Computed values

Within LDA, CdCuGe2O6 in R3, No. 146 (remark: doubtful: the run may have ended in a false, metastable or unconverged electronic or spin state) is found to have an electronic DOS in a window of about ±0.2 eV centered on the Fermi energy of 0.592 states/eV per atom and a largest atomic spin magnetic moment of 0.000 Bohr magnetons.